Simulation summary

| Crystal | Symmetry | Case | Theory | Remark | Result |
|---|---|---|---|---|---|
| zinc-blende GaAs | F-43m | interstitial As, charge +1, atom: Ga with 4 As at 2.45 to 2.51 Å, 4.2 Å from the defect | HSE06 ΔSCF on r²SCAN geometries | such values missed their lab check, which had only other elements; one k-point can split like atoms by about 0.3 eV | Ga 2p XPS chemical shift relative to the defect-free host 0.33 eV |
| amorphous phase of In-Ga-Zn-O with 10:1:1 cation stoichiometry | - | Ga atom (neighbours O at 1.89, 1.90, 1.95, 1.95 and 2.04 Å; nearest metal In at 3.26 Å), no defects, quench #3 | r²SCAN ΔSCF | not checked against measurements; a learned potential made the glass | Ga 2p core-level shift (CLS) from the mean Ga binding energy in the pristine film 0.02 eV |
| a-InGaZnO$_{4}$ cooled at a rate of 270 × 10¹² K/s | - | Ga atom (with a share of the trapped electrons; neighbours O at 1.89, 1.89 and 1.95 Å; nearest metal Zn at 2.53 Å; 1.45 Å from the defect) at an O vacancy (charge 0; the missing O was bonded to 1 In, 1 Ga and 2 Zn; nearest metals Ga at 1.5 Å, Zn at 1.8 Å, In at 2.3 Å, Zn at 2.6 Å and Ga at 3.4 Å) | HSE06 ΔSCF on r²SCAN geometries | not checked against measurements; a learned potential made the glass; the structure isn't a minimum in HSE06; includes a lasting rearrangement of the glass | Ga 2p core-level shift (CLS) from the mean Ga binding energy in the pristine film -1.00 eV |
| Al$_{2}$O$_{3}$ on InGaZnO$_{4}$ (both amorphous) | - | Ga atom (bonded to 1 N at 1.89 Å and 4 O at 1.91 to 2.15 Å; bonded to the added N; 1.0 Å into the amorphous InGaZnO4 from the interface) at an O vacancy with added N (charge -1; 0.1 Å into the amorphous InGaZnO4 from the interface) in a stack | r²SCAN ΔSCF on HSE06 geometries | atoms' shifts narrowly missed their lab check; one small model of the interface; includes a wider rearrangement of the stack | Ga 2p BE shift (reference: mean peak position inside the amorphous InGaZnO$_{4}$, defect absent) -0.34 eV |
| alpha-Al$_{2}$O$_{3}$ | - | nearest-neighbor Ga$_\text{Al}$–O$_\text{i}$ pair, charge -2, atom: Ga with 7 O at 1.89 to 2.33 Å, part of the defect | PBEsol ΔSCF on r²SCAN geometries | such values missed their lab check, which had only other elements | Ga 2p binding energy minus that of gallium substituting for aluminum in charge state 0 -0.76 eV |
| Al$_{2}$O$_{3}$-on-Al$_{0.25}$Ga$_{0.75}$N heterostructure with (0001) substrate orientation | - | Ga atom (bonded to 3 N at 1.87 to 1.90 Å; 2.2 Å from the defect's centre; 1.3 Å into the Al0.25Ga0.75N from the interface at the Ga face (0001) of Al0.25Ga0.75N) at an O vacancy (charge +2; 0.8 Å into the amorphous Al2O3 from the interface at the Ga face (0001) of Al0.25Ga0.75N) in a stack | HSE06 ΔSCF | atoms' shifts narrowly missed their lab check; one small model of the interface; the glass has partly ordered | Ga 2p XPS peak shift towards higher binding energy from the mean peak position inside defect-free Al$_{0.25}$Ga$_{0.75}$N 1.64 eV |
| amorphous gallium-zinc oxide (1:1 Ga:Zn) | - | Ga atom (with a share of the trapped electrons; neighbours O at 1.88, 1.90 and 1.94 Å; nearest metal Ga at 2.36 Å; 1.5 Å from the defect) at an O vacancy (charge 0; the missing O was bonded to 3 Ga; nearest metals Ga at 1.5 Å, Ga at 1.7 Å, Ga at 2.7 Å, Zn at 3.1 Å and Zn at 3.2 Å) | HSE06 ΔSCF on r²SCAN geometries | not checked against measurements; a learned potential made the glass | Ga 2p core-level shift (CLS) from the mean Ga binding energy in the pristine film -0.31 eV |
| amorphous phase of In-Ga-Zn-O with 1:1:4 cation stoichiometry | - | Ga atom (neighbours O at 1.79, 1.83, 1.87 and 1.91 Å; nearest metal Ga at 3.05 Å), no defects, quench #2 | LAK ΔSCF on r²SCAN geometries | not checked against measurements; a learned potential made the glass | Ga 2p core-level shift (CLS) from the mean Ga binding energy in the pristine film 0.22 eV |
| beta-Ga2O3 | C2/m | F on O's site next to a vacancy of O, charge +1, on the O site with 3 Ga at 1.84 to 1.94 Å, atom: Ga with 2 O at 1.87 to 1.89 Å, 1 F at 2.05 Å and 1 Ga at 2.49 Å, 1.5 Å from the defect | PBEsol ΔSCF on r²SCAN geometries | such values missed their lab check, which had only other elements | ΔE$_{B}$(Ga 2p) relative to the same site in the perfect lattice 0.44 eV; Ga 2p binding energy minus its site-averaged value in the defect-free lattice 0.51 eV |
| amorphous phase of In-Ga-Zn-O with 1:1:2 cation stoichiometry | - | metal with a share of the trapped electrons at an O vacancy (charge 0) | HSE06 ΔSCF on r²SCAN geometries | not checked against measurements; a learned potential made the glass; some sites include a lasting rearrangement of the glass | Ga 2p XPS binding-energy shift from the element's average in the defect-free film (mean over 14 Ga-occupied sites) -0.37 eV; Ga 2p BE shift vs. the defect-free film's Ga mean (lowest of 14 Ga sites) -0.85 eV; E$_{b}$(Ga 2p, highest of 14 Ga sites) − E$_{b}$(Ga 2p, defect-free film mean) 0.11 eV; Ga 2p binding energy shift scatter (1σ, 14 sites where the selected atom is Ga) 0.27 eV |
| amorphous phase of In-Ga-Zn-O with 1:3:2 cation stoichiometry | - | Ga atom (neighbours O at 1.89, 1.98, 2.06 and 2.18 Å; H at 1.65 Å; nearest metal Zn at 2.81 Å; 1.65 Å from the defect) at interstitial H (charge -1; as H on metal; nearest metals Ga at 1.6 Å, Zn at 2.0 Å, Ga at 2.6 Å, Ga at 2.9 Å and Ga at 3.0 Å) | r²SCAN ΔSCF | not checked against measurements; a learned potential made the glass; usually not the lowest form at this charge; without the cell's charged background, about 0.2 eV higher per unit of positive charge | Ga 2p core-level shift (CLS) from the mean Ga binding energy in the pristine film -0.12 eV |
| amorphous In-Ga oxide (In:Ga = 2:1) | - | Ga atom (neighbours O at 1.95, 1.96, 1.97, 2.01 and 2.05 Å; H at 1.81 Å; nearest metal In at 3.12 Å; 1.81 Å from the defect) at interstitial H (charge -1; as H on metal; nearest metals Ga at 1.8 Å, In at 1.8 Å, In at 2.9 Å, Ga at 3.0 Å and Ga at 3.3 Å) | r²SCAN ΔSCF | not checked against measurements; a learned potential made the glass; usually not the lowest form at this charge; without the cell's charged background, about 0.2 eV higher per unit of positive charge | Ga 2p core-level shift (CLS) from the mean Ga binding energy in the pristine film -0.58 eV |
| amorphous In-Ga-Zn oxide (In:Ga:Zn = 1:2:1) | - | Ga atom (with a share of the trapped electrons; neighbours O at 1.90, 1.96 and 2.08 Å; nearest metal Zn at 2.38 Å; 4.02 Å from the defect) at an O vacancy holding one H (charge -1; as H on metal; the missing O was bonded to 1 In, 2 Ga and 1 Zn; nearest metals Zn at 1.8 Å, In at 2.2 Å, Ga at 2.4 Å, Ga at 3.1 Å and Zn at 3.4 Å) | LAK ΔSCF on r²SCAN geometries | not checked against measurements; a learned potential made the glass; it may ionize in a larger cell; metals trap two of the electrons, and in HSE06 such forms are almost never as stable as charge +1; without the cell's charged background, about 0.2 eV higher per unit of positive charge | Ga 2p core-level shift (CLS) from the mean Ga binding energy in the pristine film -0.58 eV |
| HfO$_{2}$ on InGaZn$_{4}$O$_{7}$ (both amorphous) | - | Ga atom (bonded to 3 O at 1.83 to 1.92 Å and 1 N at 1.91 Å; bonded to the added N; 0.5 Å into the amorphous InGaZn4O7 from the interface) at an O vacancy with added NH (charge 0; 1.2 Å into the amorphous InGaZn4O7 from the interface) in a stack | r²SCAN ΔSCF on HSE06 geometries | atoms' shifts narrowly missed their lab check; one small model of the interface | Ga 2p BE shift (reference: mean peak position inside the amorphous InGaZn$_{4}$O$_{7}$, defect absent) -0.35 eV |
| GaN | - | nearest-neighbor P$_\text{N}$–Ga$_\text{i}$ pair, charge +1, atom: Ga with 2 N at 1.90 to 2.18 Å, 4 Ga at 2.24 to 2.62 Å and 1 P at 2.32 Å, part of the defect | PBEsol ΔSCF on r²SCAN geometries | such values missed their lab check, which had only other elements | Ga 2p XPS chemical shift relative to the defect-free host 0.41 eV |
| amorphous phase of In-Ga-Zn-O with 2:1:1 cation stoichiometry | - | Ga atom (with a share of the trapped electrons; neighbours O at 1.82, 1.90 and 1.95 Å; nearest metal In at 2.71 Å; 1.67 Å from the defect) at an O vacancy (charge 0; the missing O was bonded to 1 In and 2 Ga; nearest metals In at 1.5 Å, Ga at 1.7 Å, Ga at 2.8 Å, Zn at 3.2 Å and Zn at 3.3 Å) | LAK ΔSCF on r²SCAN geometries | not checked against measurements; a learned potential made the glass | Ga 2p core-level shift (CLS) from the mean Ga binding energy in the pristine film -0.37 eV |
| amorphous gallium-zinc oxide (5:1 Ga:Zn) | - | Ga atom (with a share of the trapped electrons; neighbours O at 1.90, 1.90 and 1.96 Å; H at 1.86 Å; nearest metal Ga at 2.43 Å; 1.58 Å from the defect) at an O vacancy holding one H (charge -1; as H on metal; the missing O was bonded to 3 Ga; nearest metals Ga at 1.6 Å, Ga at 1.8 Å, Ga at 2.1 Å, Ga at 3.4 Å and Ga at 3.4 Å) | r²SCAN ΔSCF | not checked against measurements; a learned potential made the glass; metals trap two of the electrons, and in HSE06 such forms are almost never as stable as charge +1; without the cell's charged background, about 0.2 eV higher per unit of positive charge | Ga 2p core-level shift (CLS) from the mean Ga binding energy in the pristine film -0.31 eV |
| pseudomorphic Al0.25Ga0.75N on GaN(0001) | - | Ga atom (bonded to 4 N at 1.92 to 1.95 Å; 3.8 Å from the defect's centre; 4.2 Å into the GaN from the interface at the N face (000-1) of GaN) at interstitial H (charge -1; 5.5 Å into the GaN from the interface at the Ga face (0001) of GaN) in a stack | HSE06 ΔSCF | atoms' shifts narrowly missed their lab check; one small model of the interface; the alloy is an ordered stand-in | defect-induced shift in the Ga 2p binding energy of the same atom -0.46 eV |
| amorphous phase of In-Ga-Zn-O with 3:1:1 cation stoichiometry | - | Ga atom (with a share of the trapped electrons; neighbours O at 1.78, 1.92 and 2.02 Å; nearest metal Ga at 2.34 Å; 3.4 Å from the defect) at interstitial H (charge -1; as a hydroxyl; nearest metals Ga at 2.5 Å, In at 2.7 Å, In at 3.0 Å, In at 3.0 Å and In at 3.3 Å) | r²SCAN ΔSCF | not checked against measurements; a learned potential made the glass; it may ionize in a larger cell; metals trap two of the electrons, and in HSE06 such forms are almost never as stable as charge +1; includes a lasting rearrangement of the glass; without the cell's charged background, about 0.2 eV higher per unit of positive charge | Ga 2p core-level shift (CLS) from the mean Ga binding energy in the pristine film -0.87 eV |
| SiO$_{2}$ on InGaZnO$_{4}$ (both amorphous) | - | Ga atom (bonded to 4 O at 1.84 to 1.90 Å; 2.0 Å into the amorphous InGaZnO4 from the interface) in a stack | PBEsol ΔSCF on HSE06 geometries | atoms' shifts narrowly missed their lab check; one small model of the interface | E$_{B}$ − ⟨E$_{B}$⟩ for Ga 2p (average taken inside the amorphous InGaZnO$_{4}$) -0.17 eV; initial-state (IS) term of the Ga 2p core-level shift (CLS) with the mean line inside the amorphous InGaZnO$_{4}$ taken as zero -0.22 eV; final-state part of the Ga 2p CLS (vs. a-InGaZnO$_{4}$ interior mean) 0.05 eV |
| cubic In$_{2}$O$_{3}$ | - | nearest-neighbor Ga$_\text{In}$–H$_\text{i}$ pair, charge +1, on the In site with 6 O at 2.13 to 2.23 Å, atom: Ga with 5 O at 1.89 to 2.09 Å, part of the defect | HSE06 ΔSCF on r²SCAN geometries | such values missed their lab check, which had only other elements | Ga 2p binding energy minus that of gallium substituting for indium in charge state 0 0.56 eV |
| amorphous In-Ga oxide (In:Ga = 3:1) | - | Ga atom (with a share of the trapped electrons; neighbours O at 1.85, 1.87 and 1.97 Å; nearest metal Ga at 2.97 Å; 1.62 Å from the defect) at an O vacancy (charge 0; the missing O was bonded to 2 In and 1 Ga; nearest metals Ga at 1.6 Å, In at 2.0 Å, In at 2.2 Å, Ga at 3.0 Å and In at 3.5 Å) | HSE06 ΔSCF on r²SCAN geometries | not checked against measurements; a learned potential made the glass | Ga 2p core-level shift (CLS) from the mean Ga binding energy in the pristine film -0.62 eV |
| amorphous indium-gallium oxide (1:1 In:Ga) | - | Ga atom (neighbours O at 1.86, 1.93, 1.93, 1.94 and 2.01 Å; nearest metal In at 2.98 Å), no defects, quench #2 | r²SCAN ΔSCF | not checked against measurements; a learned potential made the glass | Ga 2p core-level shift (CLS) from the mean Ga binding energy in the pristine film -0.33 eV |
| amorphous In-Ga-Zn oxide (In:Ga:Zn = 1:3:6) | - | Ga atom (neighbours O at 1.83, 1.91, 1.93, 1.99 and 2.08 Å; nearest metal Zn at 2.74 Å), defect-free, quenched sample 4 | HSE06 ΔSCF on r²SCAN geometries | not checked against measurements; a learned potential made the glass | Ga 2p core-level shift (CLS) from the mean Ga binding energy in the pristine film 0.00 eV |